Crystal & Space group & System & Theory & E$_f$ [eV] \\
\hline
Hf$_3$FeCo$_2$ & P$\bar{3}$m1 & neutral cobalt vacancy (V$_{Co}$) (site 3 of 3), 36-atom supercell, elemental reference states & PBEsol & 1.2 \\
Y$_2$Rh$_3$Au & R$\bar{3}$m & neutral yttrium-on-rhodium antisite defect (Y$_{Rh}$), 24-atom supercell, elemental reference states & PBEsol & 1.3 \\